{"formula": "SiH4 on hydroxylated α-Al2O3(0001) (5.1 terminal OH, 5.1 bridging OH per nm²)", "case": "undissociated, 0.73 molecules/nm²", "xc": "r2SCAN+rVV10", "remark": "not checked against measurements", "adsorption energy (negative if bound) [eV]": -0.29}
{"formula": "CF2/graphene (freestanding)", "case": "undissociated, 0.77 molecules/nm²", "xc": "rev-vdW-DF2//r2SCAN+rVV10", "remark": "not checked against measurements", "adsorption energy (negative if bound) [eV]": -0.18}
{"formula": "AlMe2Cl adsorbed on bare β-Si3N4(0001)", "case": "coverage 0.67 per nm², intact", "xc": "RPA+rSE@PBEsol//r2SCAN+rVV10", "remark": "not checked against measurements; counts from the monomer, though the vapour can be largely dimers; the surface is metastable, as it has a lower form; at best metastable, as a reacted form is lower in r2SCAN+rVV10", "adsorption energy (negative if bound) [eV]": -3.93}
{"formula": "AlMe3 adsorbed on amorphous SiO2 with 4.1 F per nm²", "case": "undissociated, 0.69 molecules/nm²", "xc": "RPA+rSE@PBEsol//r2SCAN+rVV10", "remark": "not checked against measurements; one small patch, and a learned potential made the glass; counts from the monomer, though the vapour can be largely dimers; the surface is metastable, as it has a lower form; at best metastable, as a reacted form is lower in r2SCAN+rVV10", "adsorption energy (negative if bound) [eV]": -0.52}
{"formula": "AlCl2F on the Al-terminated (110) surface of Al3Ti", "xc": "RPBE//rev-vdW-DF2", "remark": "the same calculation in rev-vdW-DF2 missed its lab check", "adsorption energy E_ads (negative = bound) [eV]": -1.37, "formation energy relative to Al(s), HCl(g), HF(g) and H2(g) [eV]": -4.48}
{"formula": "CpH adsorbed on Ni-terminated δ-Ni2Si(100) (axes b < a < c)", "xc": "optB88-vdW//rev-vdW-DF2", "remark": "the same calculation in rev-vdW-DF2 missed its lab check", "adsorption energy E_ads (negative = bound) [eV]": -2.06, "energy of formation from CH4(g) and H2(g) [eV]": 3.91}
{"formula": "TiI4 on (131)-oriented C54 TiSi2 with a mixed Si/Ti terminating layer (crystal axes chosen so that a < b < c)", "xc": "optB88-vdW//rev-vdW-DF2", "remark": "the same calculation in rev-vdW-DF2 missed its lab check; some starts fell apart, so it may be short-lived", "adsorption energy E_ads (negative = bound) [eV]": -3.95, "ΔEf (vs. Ti(s), HI(g), H2(g)) [eV]": -8.69}
{"formula": "CF2 on bare h-La2O3(0001)", "case": "undissociated, 0.83 molecules/nm²", "xc": "rev-vdW-DF2//r2SCAN+rVV10", "remark": "not checked against measurements; at best metastable, as a reacted form is lower in r2SCAN+rVV10", "adsorption energy (negative if bound) [eV]": -1.74}